{"compound": "gas-phase reaction of tetracarbonyl(cyclopentadienyl)tantalum with HCOOH to form Ta(HCOO)(CO)4 and cyclopentadiene", "method": "ωB97M-V//ωB97X-D3(BJ)", "Eckart tunneling factor at the highest transition state (100 °C)": 4.7, "Eckart tunneling factor at the highest transition state (200 °C)": 2.4, "Eckart tunneling factor at the highest transition state (300 °C)": 1.8, "Eckart tunneling factor at the highest transition state (400 °C)": 1.5}
{"compound": "monoclinic HfO2(001) after fluorination, with 7.6 F atoms/nm² in bridge sites", "system": "surface Hf atom (bonded to 4 O and 2 F, and to F of the adsorbate; 1.0 Å below the adsorbate-free surface's top heavy atom) beside reacted MoF6 (split into F5Mo (on Hf and O) and F (on Hf)), coverage 0.95 per nm²", "method": "r²SCAN on r²SCAN+rVV10 geometries", "remark": "one of several forms of this termination; the surface is metastable, as it has a lower form; other products may be lower", "Bader charge of Hf (ground state) [e]": 2.69, "Bader charge of Hf (with the core hole, counting its charge) [e]": 2.88}
{"compound": "amorphous-phase Ga2O3", "system": "O atom (of a hydroxyl; neighbours Ga at 1.88 Å (which has 4 O), Ga at 1.96 Å (6 O); H at 0.978 Å; 0.98 Å from the defect) at interstitial H (charge +1; as a hydroxyl; nearest metals Ga at 2.4 Å, Ga at 2.5 Å, Ga at 2.5 Å, Ga at 2.6 Å and Ga at 3.0 Å), 1 eV broadening, energy scale calibrated to ZnO's measured peak", "method": "r²SCAN with half a core hole", "remark": "such values missed their lab check; a learned potential made the glass", "onset of the O K-edge absorption (where the cross-section reaches 0.25 Mb) [eV]": 534.61, "centroid of the O K-edge absorption (over 528 to 548 eV) [eV]": 540.68, "peak energy of the O K-edge absorption (1st of 3 peaks) [eV]": 538.1, "peak energy of the O K-edge absorption (2nd of 3 peaks) [eV]": 540.7, "peak energy of the O K-edge absorption (3rd of 3 peaks) [eV]": 542.2}
{"compound": "t-ZrO2 (101) slab in vacuum (P42/nmc, 6 cation layers)", "system": "indexed on a 3.6 × 3.6 × 5.2 Å cell, with 2 H2O taken up on each face, doped with 2 Al for Zr and 1 O vacancy per 45 Å² cell, dopants in the second cation layer", "method": "r²SCAN on r²SCAN+rVV10 geometries", "remark": "not checked against measurements; includes a lasting rearrangement of the host", "solution energy (taking up corundum and giving off monoclinic ZrO2) [eV per Al]": 0.848}
{"compound": "Ge(110), with one H on each top Ge atom", "system": "etch step (*Ge)(*GeH)2GeH + HCl(g) → (*GeH)2GeHCl + *GeH (HCl breaking the Ge-Ge back bond), 1.36 nm² cell", "method": "RPBE//r²SCAN+rVV10", "remark": "r2SCAN+rVV10 missed its lab check on barriers", "activation barrier (from the adsorbed state) [eV]": 2.12, "transition-state energy (relative to the separated reactants) [eV]": 2.17, "reverse barrier [eV]": 1.92, "overall barrier (largest rise from any state to a later one) [eV]": 2.17}
{"compound": "perovskite cell of 8 BaZrO3 units with 2 of its zirconium atoms replaced by tin", "system": "one quasi-random cell, stress-free, space group P4/mmm, pseudocubic axes a ≤ b ≤ c", "method": "PBEsol on r²SCAN+rVV10 geometries", "remark": "not checked against measurements; its symmetry isn't settled", "mean Born effective charge of Ba along a [e]": 2.76, "mean Born effective charge of Ba along b [e]": 2.76, "mean Born effective charge of Ba along c [e]": 2.75, "mean Born effective charge of Sn along a [e]": 4.62, "mean Born effective charge of Sn along b [e]": 4.62, "mean Born effective charge of Sn along c [e]": 4.54}
{"compound": "zircon (ZrSiO4)", "system": "Pt interstitial defect", "method": "r²SCAN with HSE06 band edges", "remark": "a lower state may be missing; a charge may not be stable; such peaks were too low in GaN", "emission peak if radiative (electron capture at charge +1) [eV]": 1.99}
{"compound": "a shorted capacitor of polar (Pca21) Hf0.5Zr0.5O2 (001) between Mo(110) electrodes", "system": "8 cation planes thick, ordered alloy, bcc Mo strained to fit the film, single domain, polarization counted from cubic fluorite, with In in place of all the outermost cations and 1/2 O removed for each outermost cation at its top interface, polarized away from the top interface", "method": "r²SCAN+rVV10", "remark": "not checked against measurements; an interface reacted", "out-of-plane polarization in the film's middle as a share of the bulk's [%]": 52}
{"compound": "4H-silicon carbide", "space_group": "P63mc", "system": "pair made of a F interstitial defect and a Si-site vacancy, 4H polytype, charge -1, Cs symmetry, atom: the defect's F, with 1 C as neighbours", "method": "PBEsol at r²SCAN's lattice", "remark": "the ground state's spin is unsure", "single-atom (Einstein) wavenumber (stiffest axis, with all other atoms held) [cm-1]": 609}
{"compound": "reaction Ta(N(CH3)2)5(NH2)* + H* → Ta(N(CH3)2)4(NH2)* + HN(CH3)2* on N-terminated ε-TaN(10-11)", "method": "RPBE//rev-vdW-DF2", "remark": "only an estimate, as no saddle converged", "activation barrier from the separately adsorbed reactants [eV]": 0.14}
{"compound": "orthorhombic zirconium disilicide", "space_group": "Cmcm", "system": "Fe substitutional on Zr, rich limits set by the pure elements or spontaneous vacancies, ignoring other compounds", "method": "RPBE on r²SCAN geometries", "remark": "not checked against measurements; may not be converged with the cell's size", "solution energy (Zr-rich, Fe from bulk Fe) [eV]": 2.86, "solution energy (Si-rich, Fe from bulk Fe) [eV]": 1.20}
{"compound": "monoclinic IGZO", "space_group": "P2/m", "system": "pair made of a Ga-site vacancy and a Si substitutional on Ga, with its cations ordered, net spin 1 μB at charge +1 and 0 μB at charge 0", "method": "HISS + one-dimensional multiphonon theory with HSE06 coupling", "remark": "one charge is never the lowest (negative U); from an extrapolated curve; such values missed their lab check badly, and real capture can be far faster", "direct multiphonon capture cross-section at 300 K (hole capture at charge 0) [cm²]": 4.7e-16}
{"compound": "V-doped ZnO (P63mc, 1.39% of Zn sites substituted, 5.9×10²⁰ cm⁻³)", "system": "periodic array of neutral dopants, at the undoped r2SCAN lattice, no spin-orbit coupling", "method": "LAK on r²SCAN geometries", "remark": "not checked against measurements", "share of the conduction band edge on V [%]": 0.5, "spin splitting of the conduction band edge (minority minus majority) [eV]": 0.008}
{"compound": "clean CuO(111) surface", "system": "reaction Cu* + 2 HCl(g) + NH3(g) → Cu vacancy holding 2 H + CuCl2(NH3)(g) at a top Cu atom (originally bonded to 3 O), 1.39 nm² cell", "method": "r²SCAN+rVV10", "remark": "not checked against measurements; another spin state is close in energy; r2SCAN+rVV10 distorts this crystal's cell", "overall reaction energy per atom removed [eV]": -1.56}
{"compound": "zinc-blende CdTe", "space_group": "F-43m", "system": "P on Te's site next to a vacancy of Te, charge +1, Cs symmetry, local vibrational mode: the 4th highest of 4 found about its light atoms, mostly of atoms other than the defect's P", "method": "DFT-r2SCAN", "remark": "may lie within the host's longitudinal optical band", "share of the mode's kinetic energy (on a Cd 2.46 Å from the defect's P)": 0.14, "share of the mode's kinetic energy (on a Cd 2.51 Å from the defect's P, the higher in share of 2 such)": 0.10, "share of the mode's kinetic energy (on a Cd 2.51 Å from the defect's P, the lower in share of 2 such)": 0.10, "share of the mode's kinetic energy (on a Cd 2.52 Å from the defect's P)": 0.08, "share of the mode's kinetic energy (on a nearby Te, the higher in share of 2 such)": 0.07, "share of the mode's kinetic energy (on a nearby Te, the lower in share of 2 such)": 0.07}
{"compound": "alpha-quartz germanium dioxide", "space_group": "P3121", "system": "diffusion of the C_O-V_O complex, path: the lowest for long-range travel, charge 0", "method": "DFT-PBEsol", "remark": "a rival form or path lies close; the supercell may bias an open shell's anisotropy; not checked against measurements", "lowest principal value of the saddle's elastic dipole less the ground state's orientation average (positive if it expands the crystal) [eV]": 0.4, "middle principal value of the saddle's elastic dipole less the ground state's orientation average (positive if it expands the crystal) [eV]": 1.7, "highest principal value of the saddle's elastic dipole less the ground state's orientation average (positive if it expands the crystal) [eV]": 7.4}
{"compound": "Si-Si bond-breaking attack of NH2O⁻(aq) on the SiH(OH)2-SiH3 cluster model of silicon", "system": "3 further explicit waters, etchant at 1 mol/L, associative path", "method": "LC-ωPBE-D3(BJ)/SMD//B3LYP-D4", "remark": "this method missed its lab check", "Gibbs energy of the reactant complex relative to the separated reactants (25 °C) [kJ/mol]": -24.1, "Gibbs energy of the first transition state relative to the separated reactants (Si-O forms, 25 °C) [kJ/mol]": 9.2, "Gibbs energy of the first intermediate relative to the separated reactants (adduct, 25 °C) [kJ/mol]": -1.0, "Gibbs energy of the second transition state relative to the separated reactants (Si-Si breaks, 25 °C) [kJ/mol]": 23.2, "Gibbs energy of the second intermediate relative to the separated reactants (with the bond broken and a new group on the center, 25 °C) [kJ/mol]": 3.8, "Gibbs energy of the third transition state relative to the separated reactants (H transfer, 25 °C) [kJ/mol]": 2.6}
{"compound": "wurtzite aluminum nitride", "system": "pair made of a Si substitutional on Al and a Li substitutional on Al, in its lowest form at each charge", "method": "DD-r²SCAN", "remark": "the spin is unsure; not checked against measurements", "lowest principal value of the elastic dipole (positive if it expands the crystal) (charge +1, Fermi level at the valence band top) [eV]": -2.9, "middle principal value of the elastic dipole (positive if it expands the crystal) (charge +1, Fermi level at the valence band top) [eV]": 0.7, "highest principal value of the elastic dipole (positive if it expands the crystal) (charge +1, Fermi level at the valence band top) [eV]": 5.3}
{"compound": "zinc-blende ZnSe", "space_group": "F-43m", "system": "N on Se's site next to a vacancy of Se, charge +1, Cs symmetry, local vibrational mode: the highest of 4, mainly a stretch of Zn-N", "method": "DFT-r2SCAN", "remark": "the structure may be metastable in r2SCAN", "share of the mode's kinetic energy (on the defect's N)": 0.91, "share of the mode's kinetic energy (on a Zn 1.91 Å from the defect's N)": 0.07, "angle of the motion from a ⟨100⟩ direction (for the defect's N) [degrees]": 25}
{"compound": "wurtzite gallium nitride", "space_group": "P63mc", "system": "pair made of the N self-interstitial and a Ge substitutional on Ga, in its lowest form at each charge", "method": "DFT-HSE06", "remark": "not checked against measurements", "transition level above valence band (+1/0) [eV]": 1.80, "pressure coefficient of the transition level's height above the valence band (+1/0) [meV/GPa]": -3, "pressure coefficient of the transition level's depth below the conduction band (+1/0) [meV/GPa]": 41}
{"compound": "amorphous In-Ga-Zn oxide (In:Ga:Zn = 5:1:6)", "system": "O atom (bonded to 1 In and 3 Zn; 3.11 Å from the defect) at interstitial H (charge -1; as H on metal; nearest metals Zn at 1.6 Å, Zn at 1.7 Å, In at 3.1 Å, In at 3.4 Å and Zn at 3.4 Å)", "method": "DFT-r2SCAN", "remark": "such values missed their lab check; a learned potential made the glass; usually not the lowest form at this charge; includes a lasting rearrangement of the glass", "quadrupole coupling C_Q of ¹⁷O [MHz]": -1.01, "field-gradient asymmetry η": 0.73}
{"compound": "hexagonal vanadium disilicide", "space_group": "P6222", "system": "He interstitial defect, most stable site, He next to 1 V and 2 Si", "method": "DFT-r2SCAN", "vibrational energy ħω of He in the fixed host (lowest of three modes) [meV]": 66, "vibrational energy ħω of He in the fixed host (middle of three modes) [meV]": 87, "vibrational energy ħω of He in the fixed host (highest of three modes) [meV]": 93}
{"compound": "SiO2 layer on the (1-100) surface of GaN", "system": "Ga atom (bonded to 3 N at 1.97 to 2.07 Å and 1 Ga at 2.65 Å; 1.9 Å from the defect's centre; 4.5 Å into the GaN from the interface) (the higher in binding energy of 2 such) at an N vacancy (charge -1; 3.4 Å into the GaN from the interface) in a stack", "method": "DFT-HSE06", "remark": "one small model of the interface", "intrinsic-atomic-orbital (IAO) charge of Ga (ground state) [e]": 0.54}
{"compound": "hydroxylated wurtzite ZnO(10-10), with 3.0 terminal OH, 3.0 bridging OH and 3.0 H2O per nm²", "system": "etch step *Zn + *OH + HF(g) + HF(g) → *Zn-F + HF(g) + H2O(g) (HF turning OH into H2O, with a second HF as the proton's relay), 1.34 nm² cell", "method": "HSE06-D3(BJ)//r²SCAN+rVV10", "remark": "not checked against measurements; a barrierless path may exist; a higher saddle may lie on the way; the saddle covers only a later part of the step", "activation barrier (from the start of the path) [eV]": 0.09, "transition-state energy (relative to the separated reactants) [eV]": -1.34, "overall barrier (largest rise from any state to a later one, desorption included) [eV]": 1.30}
{"compound": "Ta", "space_group": "Im-3m", "system": "randomly placed Ir atoms on Ta sites, 3.0 per 100 lattice sites", "method": "DFT-PBEsol", "root-mean-square displacement of the atoms from their lattice sites [Å]": 0.03, "largest principal strain against the perfect crystal at equal volume (in any cell, uncertain by up to 2 points) [%]": 0.2}
{"compound": "alpha-cristobalite SiO2 (101) surface carrying 4.9 × 10¹⁴ single silanols/cm²", "system": "band of the bend of OH bonded to Hf and Si (one mode per cell) at the reacting site after the step Si-O-H* + HfCl4 → Si-O-HfCl3* + HCl (earlier: SiCl4 binds at O-H and loses Cl as HCl, then H2O replaces the grafted group's Cl with OH, releasing HCl (three times)), 1.6 nm² cell", "method": "rev-vdW-DF2", "remark": "not checked against measurements; the product may have lower forms", "infrared intensity (per cell, field normal to the surface) [km/mol]": 150}
{"compound": "Cl-terminated Si(001)-(2×1)", "system": "reaction P(SiH3)3(g) + Cl* → P(SiH3)2* + SiH3Cl(g) (exchange with a surface group; the two bonds swap partners) at a surface Si atom, 2.36 nm² cell", "method": "transition-state theory on RPBE//r²SCAN+rVV10", "remark": "not checked against measurements", "log10 of the rate of crossing the barrier in s⁻¹ (from the gas at 1 Torr, per free site, 400 °C)": -24.0, "log10 of the rate of crossing the barrier in s⁻¹ (from the gas at 1 Torr, per free site, 600 °C)": -18.8, "log10 of the rate of crossing the barrier in s⁻¹ (from the gas at 1 Torr, per free site, 800 °C)": -15.4, "log10 of the rate of crossing the barrier in s⁻¹ (from the gas at 1 Torr, per free site, 1000 °C)": -13.1}
{"compound": "alpha-alumina", "system": "pair made of a Zn substitutional on Al and a Ge substitutional on Al, charge 0, atom: Ge with 6 O at 1.89 to 1.91 Å, part of the defect", "method": "r²SCAN ΔSCF", "remark": "such values missed their lab check", "core-level Ge 2p binding-energy shift (relative to Ge on Al's site at charge +1) [eV]": -0.68, "initial-state part of the Ge 2p shift (relative to Ge on Al's site at charge +1) [eV]": -0.70, "final-state (screening) part of the Ge 2p shift (relative to Ge on Al's site at charge +1) [eV]": 0.02}
{"compound": "a-Ga-Zn-O (cation ratio Ga:Zn = 1:1)", "system": "Zn atom (with a share of the trapped electrons; neighbours O at 1.99, 2.02 and 2.02 Å; nearest metal Ga at 2.62 Å; 1.97 Å from the defect) at an O vacancy with one H 2.2 Å away (charge -1; as H on metal; the missing O was bonded to 1 Ga and 3 Zn; the metals nearest to the vacant site are Ga at 1.5 Å, Zn at 1.7 Å, Zn at 1.8 Å, Zn at 2.0 Å and Ga at 3.3 Å)", "method": "DFT-r2SCAN", "remark": "not checked against measurements; a learned potential made the glass; metals trap two of the electrons; without the cell's charged background, about 0.2 eV higher per unit of positive charge; with the core hole its sign may differ", "initial-state Zn 1s binding-energy shift (relative to its element's mean in the defect-free film) [eV]": 0.98, "initial-state Zn 1s binding-energy shift (relative to the same atom without the defect) [eV]": 0.60}
{"compound": "a-InGaZnO (In:Ga:Zn = 2:1:3)", "system": "O atom (neighbours Ga at 1.84 Å (which has 4 O), In at 2.08 Å (6 O), In at 2.17 Å (6 O)), defect-free, quenched sample 6, 1 eV broadening, energy scale calibrated to ZnO's measured peak", "method": "r²SCAN with half a core hole", "remark": "such values missed their lab check; a learned potential made the glass", "onset of the O K-edge absorption (where the cross-section reaches 0.25 Mb) [eV]": 531.83, "centroid of the O K-edge absorption (over 528 to 548 eV) [eV]": 538.77, "peak energy of the O K-edge absorption (1st of 2 peaks) [eV]": 534.2, "peak energy of the O K-edge absorption (2nd of 2 peaks) [eV]": 537.8}
{"compound": "unpassivated (110) face of rutile-structured TiO2", "system": "ordered monolayer of the carboxylic acid C7H6O2 (R-COOH → RCOO* + H*, R = phenyl, H* on a surface anion), 3.49 molecules per nm², 2 per cell", "method": "rev-vdW-DF2", "remark": "this kind of calculation missed its lab check; sensitive to the slab's thickness; such changes were mostly too negative", "change in work function on coating (the step in the vacuum level, with no band bending) [eV]": -1.69}
{"compound": "a-In-Ga-O (cation ratio In:Ga = 1:5)", "system": "O atom (bonded to 3 Ga; 3.46 Å from the defect) at an O vacancy (charge +2; the missing O was bonded to 3 Ga; nearest metals Ga at 1.9 Å, Ga at 2.2 Å, Ga at 2.8 Å, Ga at 3.0 Å and Ga at 3.3 Å)", "method": "LAK on r²SCAN geometries", "remark": "such values missed their lab check; a learned potential made the glass; includes a lasting rearrangement of the glass", "quadrupole coupling C_Q of ¹⁷O [MHz]": 5.55}